DFT results

formula; space group; case; method; remark; result
the gas-phase reaction ReF5 → ReF4 + F; -; -; PBE0-D3(BJ); -; "Re-F bond length to the leaving ligand in the reactant 1.892 Å; sum of Wiberg-Mayer bond orders to the leaving ligand 0.67; relaxed force constant (1/compliance constant) of the scissile bond 445 N/m; Bader charge of the leaving ligand in the reactant -0.63 e; De to unrelaxed fragments 542 kJ/mol"
hafnium(IV) oxide (HfO2); P21/c, #14; monoclinic baddeleyite phase, a < b < c, β = 100°, sheared on the (011) plane in the [100] direction, other stresses relaxed to zero; r2SCAN; past the peak, where the crystal may have given way; strain energy at 12.2% shear strain 52.4 meV per atom
an extra Mo atom in amorphous SiOCN with 11% H; -; charge +2, Fermi level at mid-gap, mean over cells' lowest sites; r2SCAN+rVV10 on r2SCAN geometries; "not checked against measurements; the glass is a bond-switching model; the glass settled further in some cells"; "incorporation energy with respect to bulk Mo 5.16 eV; formation energy with μ_Mo set to the energy of an isolated Mo atom -0.83 eV"
a-Al2O3 (7.2 OH/nm²); -; "reaction O-H* + MoO2Cl2 → O-MoO2Cl* + HCl at a full inhibitor layer of pyrrole (bound by pyrrole + OH* → C4H4N* + H2O; 2.7 per nm²), supercell area 1.11 nm², p_gas = 10 Pa"; transition-state theory on HSE06-D3(BJ)//r2SCAN+rVV10; "not checked against measurements; one patch of a glass that a learned potential made; the slab has a lower form; with estimated vibrations"; "activation energy of the reaction from the adsorbed state, from the local Arrhenius slope at 400 °C 1.15 eV; base-10 logarithm of the unimolecular rate constant from the adsorbed state in s⁻¹ at 400 °C 4.6; common logarithm of the rate coefficient for the reverse process (per second) at 400 °C 9.5; log10 of the reaction probability at 400 °C -5.3"
(100)-oriented LiF surface; -; reaction Li(Me2amd)* → Li vacancy + Li(Me2amd)(g) (Me2amd = N,N'-dimethylacetamidinate) at a top Li atom (originally bonded to 5 F), 1.18 nm² surface cell; ωB97M-V//r2SCAN+rVV10; not checked against measurements; desorption energy of the volatile etch product 2.38 eV
single adatom of Cu on W(110) with one quarter of its top-layer sites taken by Mo; -; -; RPBE; "not checked against measurements; the added element's arrangement is assumed"; lowest hopping diffusion barrier 0.321 eV
F/Si(100)-(2×1) (1 ML, one F per dimer atom); -; intact adsorbed HNMe2, surface coverage 0.85 nm⁻²; r2SCAN on r2SCAN+rVV10 geometries; -; change in vacuum level on adsorption (after minus before) -0.78 eV
reaction Ir(EtCp)(chd)* → Ir(EtCp)* + chd* on Ir(211) precovered with 1.6 (EtCp) per nm²; -; 1.82 nm² cell, chd: 1,3-cyclohexadiene; RPBE//rev-vdW-DF2; "it binds differently on the clean surface; the clean surface's value is doubtful"; ΔETS relative to the clean surface (gas-phase reference for both) 2.96 eV
reaction of adsorbed MoO2Cl2 with adsorbed SiH3 to form adsorbed MoO2Cl and SiH3Cl on Mo(321); -; -; r2SCAN+rVV10//rev-vdW-DF2; this method puts whole depositions too far uphill; reaction energy at infinite separation of the adsorbed species 1.32 eV
the transition state of the gas-phase reaction Ti(N(CH3)2)4 + Si(OH)(NH2)3 → Ti(OSi(NH2)3)(N(CH3)2)3 + HN(CH3)2; -; "singlet path; second reactant: a molecular model of a silanol on nitride; surface modeled: silicon nitride"; ωB97X-D3(BJ); -; "length of the breaking Ti–N bond 2.07 Å; Mayer bond order of the breaking Ti–N bond 0.75; length of the breaking H–O bond 1.06 Å; Mayer bond order of the breaking H–O bond 0.68; forming Ti–O bond length 2.22 Å; Mayer bond order between the bond-forming Ti and O atoms 0.40"
aqueous [Ru(HO2)2(OH)2(H2O)2]; -; "octahedral, triplet, ligand bound by 2 O, protonated at O ×2; ligand, in any protonation state: peroxide"; ωB97M-V/SMD//B3LYP-D4 with no outer waters; -; "HOMO energy level (E_HOMO) -9.540 eV; energy of the lowest unoccupied molecular orbital (which may be diffuse) -0.853 eV; gas-to-solution transfer energy (continuum solvent model) -184.7 kJ/mol; magnitude of the dipole moment 11.70 D"
interstitial H in amorphous In-Ga-Zn oxide (In:Ga:Zn = 2:1:3); -; mean over samples, Fermi level at the conduction band minimum, against ½H2; r2SCAN; "a learned potential made the glass; not checked against measurements"; "formation energy at the most stable site in charge state +1 -1.41 eV; formation energy E_f at the most favorable site for charge -1, with the -1 state restricted to the hydride 0.83 eV"
molecular O2 interstitial defect in amorphous GaZnO (Ga/Zn = 1/2); -; at a site next to a void, relaxing in charge state 0 to triplet O2 with one O not bonded to any metal and the other bonded to Zn at 2.48 Å, Fermi level at the CBM, relative to O2 gas; HISS; "a learned potential made the glass; not checked against measurements, and a related check on crystals missed; without dispersion; one site in one model"; E^f (q = -1) -0.94 eV
a-InGaZnO4; -; "Ga atom (bonded to 4 O; 3.92 Å from the defect) at interstitial H (charge -1; as a hydroxyl; nearest metals Ga at 2.4 Å, Ga at 2.6 Å, Zn at 2.9 Å, In at 2.9 Å and Zn at 3.0 Å)"; HSE06 on r2SCAN geometries; "such values missed their lab check; a learned potential made the glass; it may ionize in a larger cell; metals trap two of the electrons, and in HSE06 such forms are almost never as stable as charge +1; includes a lasting rearrangement of the glass"; ⁷¹Ga quadrupolar coupling constant C_Q 13.9 MHz
polar orthorhombic HfO2 (space group 29) with cation-site Sc at 6.25% and compensating O vacancies on 1.56% of the O sublattice; -; (001) growth plane, +3% biaxial strain, disorder represented by a single quasi-random Hf30Sc2O63 supercell; LDA; not checked against measurements; "tr(ε^S)/3 (static, relative) 24.4; static dielectric constant normal to the film at fixed strain 24.1; direction-averaged optical permittivity 5.11; κ along the long axis a (static, fixed strain) 21.0; strain-clamped static dielectric constant εbb 28.0; polar-axis (c) static dielectric constant, strain-clamped 24.1"
*SiH2I2 → *SiH2I + *I on NiSi2(111) (Si-terminated); -; -; rev-vdW-DF2; this method missed its lab check; "forward barrier Ea,fwd, referenced to the adsorbed reactant 0.24 eV; Ea,app (from the gas-phase reactant) -0.30 eV"
[Cd(NO3)(OH)(H2O)4] species in an aqueous medium; -; "distorted octahedral, singlet, ligand bound by 1 O; ligand, in any protonation state: nitrate"; B3LYP-D4/C-PCM with no outer waters; -; max. harmonic vib. freq. 3827 1/cm
the aqueous cleavage of the Ga-Sb bond of GaCl2(H2O)-SbH2 (a cluster model of GaSb) by HBr; -; 3 further explicit waters, etchant at 1 mol/L, its parts already together, a path on which the metal first binds the new group; LC-ωPBE-D3(BJ)/SMD//B3LYP-D4; "this method missed its lab check; includes the metal's uptake of water; the metal may hold too few waters"; "free energy of TS1 (forming Ga-Br, breaking Ga-O) relative to isolated reactants at 25 °C 35.5 kJ/mol; free-energy difference at 25 °C (first intermediate, with the bond intact and a non-water entering group attached to the metal, minus separated reactants) -12.8 kJ/mol; ΔG of TS2 vs. separated reactants (H transfer, 25 °C) 47.7 kJ/mol; ΔG(IM2) relative to isolated reactants (bond unbroken, new metal-bound group other than H₂O, T = 25 °C) 16.6 kJ/mol; ΔG‡ for Ga-Sb bond cleavage via TS3 measured from the separated reactants at 25 °C 41.1 kJ/mol; ΔG(separated reactants → product complex) at 25 °C -19.2 kJ/mol"
transformation of Br2 plus Si(OH)3(SiH3) into SiBr(OH)3 plus SiH3Br under aqueous conditions; -; in pure water, 1 M undissociated molecules, continuum solvation only; ωB97M-V/SMD//B3LYP-D4; checked against only a few measurements; "change in Gibbs energy on reaction at 25 °C -302.1 kJ/mol; Eel(products) − Eel(reactants) -302.7 kJ/mol"
gaseous TiOCl2; -; name: dichlorooxotitanium; binary-encounter-Bethe (BEB) theory on Hartree-Fock orbitals with an ωB97M-V threshold; "not checked against measurements; Hartree-Fock's electronic state may differ from DFT's"; "total electron-impact ionization cross section at 100 eV 9.93 Å²; total electron-impact ionization cross section at 200 eV 8.06 Å²; total electron-impact ionization cross section at 500 eV 4.82 Å²; total electron-impact ionization cross section at 1000 eV 2.95 Å²"
a-SiO2 (4.1 OH/nm²); -; "C atom (in C7H18NSi, which has no bond to the surface; bonded to 3 H and Si; one of 3 alike) of reacted trimethyl(pyrrolidino)silane (turned into C7H18NSi (with H from the slab, with no bond to the surface)), surface coverage 0.69 nm⁻²"; r2SCAN ΔSCF on r2SCAN+rVV10 geometries; "its lab check passed, but had no case like this; one small patch, and a learned potential made the glass; the surface is metastable, as it has a lower form; other products may be lower"; binding energy Eb of the carbon 1s level with respect to the vacuum level of the surface without adsorbates (calibrated to one measured line) 290.43 eV
single Cu adatom on a coherently strained Al bilayer on a substrate of Ru(0001); -; -; transition-state theory on r2SCAN+rVV10; "not checked against measurements; the adatom is metastable, as it's lower once it enters or rearranges the surface; the added element's arrangement is assumed; only a scale, as the barrier is under 3 kT"; "per-path rate constant for hopping in the lowest-barrier direction at 25 °C 1.3e+12 s⁻¹; per-path rate constant for hopping in the lowest-barrier direction at 100 °C 1.5e+12 s⁻¹; per-path rate constant for hopping in the lowest-barrier direction at 250 °C 1.8e+12 s⁻¹; per-path rate constant for hopping in the lowest-barrier direction at 400 °C 2e+12 s⁻¹"
the gas-phase dissociative ionization e⁻ + AlCl2(hfac) → AlCl(hfac) + Cl⁺ + 2 e⁻; -; hfac: hexafluoroacetylacetonato; B2GP-PLYP-D3(BJ)//ωB97X-D3(BJ); not checked against measurements; thermochemical threshold at 0 K 17.43 eV
hydroxylated m-ZrO2(-111) surface (4.5 bridging OH/nm²); -; MoO2Cl2 adsorbed, supercell area 1.33 nm², p_gas = 10 Pa; transition-state theory on r2SCAN+rVV10; "not checked against measurements; includes a rearrangement of the surface"; log10 θeq of the intact molecule at 250 °C, neglecting reactions 0.0